DFT results

crystal & space group & system & functional & remark & highest zone-center phonon [cm-1] \\
\hline
ordered PbHg$_{0.5}$Zn$_{0.5}$Te$_2$ & Pmm2 & - & N12 & without LO-TO splitting & 152 \\
ordered Cd$_{0.75}$Hg$_{0.25}$S & Amm2 & - & GGA-PBEsol & without LO-TO splitting & 295 \\
ZnHf$_2$N & R$\bar{3}$m & +2.4% biaxial strain in the (0001) plane, other dimensions held & r²SCAN & without LO-TO splitting & 494 \\
Pt4Au & R-3m & - & GGA-PBEsol & without LO-TO splitting & 185 \\
ordered Ga$_{0.2}$Al$_{0.8}$N & I$\bar{4}$ & - & PET-MAD-S 1.6 (machine-learned potential) & without LO-TO splitting & 727 \\
SrBa$_2$O$_3$ & Immm & +3% uniaxial strain along [010] & r²SCAN & without LO-TO splitting & 340 \\
Sr2BaIn & P4mm & - & AM05 & doubtful: it relaxed to a cell whose proportions differ from the given one's by over 8%; without LO-TO splitting & 107 \\
ordered Cd$_{0.4}$Zn$_{0.6}$S$_{0.4}$Se$_{0.6}$ & R3m & +2% biaxial strain in the (11-20) plane & Stillinger-Weber (force field) & without LO-TO splitting & 418 \\